In3PBi2 (P3m1); DFT-HSE06 (remark: doubtful: it includes the strain energy of another functional's geometry); formation energy: -0.07 eV/atom
CrGaV₂O₈ (C2/m, monoclinic); DFT-PBEsol; formation energy: -2.20 eV/atom